First-principles data

Q: What does DFT (r2SCAN) give for interstitial W in diamond cubic Si (space group Fd-3m) (net spin 1 μB at charge +1 and 0 μB at charge 0) (remark: such values missed their lab check)?
A: The emission width at 0 K (electron capture at charge +1) is 0.10 eV.